formula	space group	system	method	result
Ga4BAs3Sb2	Cm	-	PBE0	computed largest energy gap near the Fermi level 1.649 eV; computed energy separation between the highest filled and lowest empty states 1.649 eV
Co2PtNi	I4/mmm	(1 0 0)-oriented surface, slab thickness = 7.2 Å	WC	computed bandgap energy 0.00 eV
Ga5AlSn	P4/mmm	neutral Ga-on-Sn antisite, 28-atom cell, from the pure elements	r²SCAN	ΔEf -0.03 eV
BaCaCdAsBi	Cmc2_1	-	GGA-PBEsol	formation energy from the elements -0.88 eV atom⁻¹